First-principles data

Al3B2As3Sb2 (R3m, rhombohedral), P = 4 GPa / PBE / lattice constant a 3.852 Å / lattice constant c 48.38 Å / density 4.574 g/cm³ / mean distance to the nearest neighbour 2.313 Å
Hf3SSe5 (R3) / r2SCAN+D3(BJ) / lattice constant a 6.447 Å / lattice constant c 18.49 Å / density 7.204 g/cm³ / mean distance to the nearest neighbour 2.603 Å / shortest distance from S to its first shell of neighbours 2.533 Å / longest distance from S to its first shell of neighbours 2.533 Å
Ni (nickel), spin-paired calculation / PBE / lattice constant a 3.510 Å / density 9.014 g/cm³ / mean distance to the nearest neighbour 2.482 Å [experiment: Ni (Fm-3m): density 8.908 g/cm³ (298 K); Ni (fcc, Fm-3m): a = 3.52 Å (298 K)]
BaPbZr2O6 (Pmm2, orthorhombic) / PBE / lattice constant a 4.213 Å / lattice constant b 8.419 Å / lattice constant c 4.256 Å / density 6.854 g/cm³ / mean distance to the nearest neighbour 2.198 Å / shortest distance from O to its first shell of neighbours 2.020 Å
Ti2Sn3S5Se5 (P3m1, trigonal) / PBE+D3(BJ) / lattice constant a 3.644 Å / lattice constant c 29.21 Å / density 4.979 g/cm³ / mean distance to the nearest neighbour 2.576 Å / shortest distance from S to its first shell of neighbours 2.444 Å / longest distance from S to its first shell of neighbours 2.582 Å
TaWMo2S8 (Imm2, orthorhombic) / r2SCAN+D3(BJ) / lattice constant a 3.210 Å / lattice constant b 24.48 Å / lattice constant c 5.566 Å / density 6.173 g/cm³ / mean distance to the nearest neighbour 2.411 Å / shortest distance from Ta to its first shell of neighbours 2.431 Å
GaAlNP (Pmm2, orthorhombic), (010) plane strained biaxially by -0.5% / PBE / lattice constant a 3.494 Å / lattice constant b 3.581 Å / lattice constant c 4.925 Å / density 3.817 g/cm³ / mean distance to the nearest neighbour 2.078 Å / shortest distance from N to its first shell of neighbours 1.969 Å
ordered CoGe0.25Si0.75 (R3, rhombohedral), (0001) plane strained biaxially by +1.5% / r2SCAN / lattice constant a 6.348 Å / lattice constant c 7.631 Å / density 7.345 g/cm³ / mean distance to the nearest neighbour 2.309 Å / shortest distance from Ge to its first shell of neighbours 2.326 Å / longest distance from Ge to its first shell of neighbours 2.787 Å
Sr2CoCr2O6 (I4/mmm) / PBE+U / lattice constant a 3.590 Å / lattice constant c 22.07 Å
Y2MnIr2Al9 (Cmcm, orthorhombic) / PBE / lattice constant a 12.96 Å / lattice constant b 7.672 Å / lattice constant c 9.489 Å
HfCoSi (F-43m, cubic) / PBE / lattice constant a 5.783 Å / density 9.119 g/cm³ / mean distance to the nearest neighbour 2.504 Å
HfNbGe4 (F222, orthorhombic), (001) plane strained biaxially by -3% / PBE / lattice constant a 5.006 Å / lattice constant b 8.568 Å / lattice constant c 9.183 Å / density 9.475 g/cm³ / mean distance to the nearest neighbour 2.699 Å / shortest distance from Ge to its first shell of neighbours 2.686 Å
Ag2Cu3AuSn2 (Pm), -0.5% biaxial strain in the (001) plane / LDA / lattice constant a 4.926 Å / lattice constant b 4.435 Å / lattice constant c 5.710 Å / density 11.19 g/cm³ / mean distance to the nearest neighbour 2.718 Å / shortest distance from Cu to its first shell of neighbours 2.668 Å
Mo4Se3 (R-3m, rhombohedral) / PBE+D3(BJ) / lattice constant a 3.124 Å / lattice constant c 41.71 Å / density 8.772 g/cm³ / mean distance to the nearest neighbour 2.521 Å
cubic LiWO3 (Pm-3m, cubic) / PBEsol / lattice constant a 3.866 Å / density 6.861 g/cm³ / mean distance to the nearest neighbour 2.093 Å
Ta3W4Ag (Pm, monoclinic), P = 5 GPa / PBE / lattice constant a 2.743 Å / lattice constant b 4.619 Å / lattice constant c 10.56 Å / density 17.27 g/cm³ / mean distance to the nearest neighbour 2.731 Å / shortest distance from Ta to its first shell of neighbours 2.743 Å